DFT results

1. monoclinic TiBa2O4 (011) surface: r2SCAN surface formation energy 0.70 J/m^2
2. InMgLa (11-21) surface [P-62m, hexagonal]: r2SCAN surface formation energy 0.94 J/m^2
3. NdLiTeS (01-18) surface [R-3m, rhombohedral]: r2SCAN surface formation energy 0.38 J/m^2
4. TlMgSc (111) surface [Cmmm, orthorhombic]: r2SCAN surface formation energy 1.02 J/m^2
5. Cu3Au-type InMg3 (111) surface: r2SCAN surface formation energy 0.55 J/m^2
6. MoWB (111) surface [Cmcm, orthorhombic]: r2SCAN surface formation energy 3.01 J/m^2
7. body-centered cubic Nb (211) surface: r2SCAN surface formation energy 2.53 J/m^2 [measured: Nb (Im-3m): mean surface energy = 2.1 J/m² (high temperature, printed temperature unit doubtful)]
8. CsCl-type MgY (110) surface: r2SCAN surface formation energy 1.05 J/m^2
9. NbTiC2 (001) surface [P4/mmm, tetragonal]: r2SCAN surface formation energy 1.63 J/m^2
10. ReYSi (101) surface [Pnma, orthorhombic]: r2SCAN surface formation energy 1.47 J/m^2
11. OsCoW4 (101) surface [I422, tetragonal], nonmagnetic calculation: r2SCAN surface formation energy 3.32 J/m^2
12. YCu2Ga2 [I4/mmm], (103) surface: r2SCAN surface formation energy 1.17 J/m^2
13. CsCl-type PtSc (111) surface: r2SCAN surface formation energy 1.46 J/m^2
14. Al2MoTi3 (001) surface [I4/mmm, tetragonal]: r2SCAN surface formation energy 1.99 J/m^2
15. PdTi (001) surface [Cmcm, orthorhombic]: r2SCAN surface formation energy 1.99 J/m^2
16. VW3 [Fm-3m], (110) surface: r2SCAN surface formation energy 3.44 J/m^2
17. GaTa4C3 (0001) surface [P63/mmc, hexagonal]: r2SCAN surface formation energy 2.39 J/m^2
18. HgY (211) surface [Pm-3m, cubic]: r2SCAN surface formation energy 1.09 J/m^2
19. Ga3Ta4C3 (0001) surface [P-3m1, trigonal], another cut of the same face: r2SCAN surface formation energy 0.81 J/m^2
20. Heusler Pd2YSb (110) surface: r2SCAN surface formation energy 0.95 J/m^2
21. ZnY3 (100) surface [Pm-3m, cubic]: r2SCAN surface formation energy 0.87 J/m^2
22. LuNd4Li5Se2S8 (001) surface [P-1, triclinic]: r2SCAN surface formation energy 0.34 J/m^2
23. TcW3 (111) surface [Fm-3m, cubic]: r2SCAN surface formation energy 3.40 J/m^2
24. Au2YSi2 (101) surface [I4/mmm, tetragonal]: r2SCAN surface formation energy 1.15 J/m^2